DFT results

La3Si6N11 (100) [#100], terminated by N over Si, from the bulk band edges / hybrid DFT (HSE06) / electron affinity: 0.98 eV
Sn5Te6 (10-11) [#166], terminated by Te over Te, Sn and Sn / r2SCAN+rVV10 / work function φ: 4.69 eV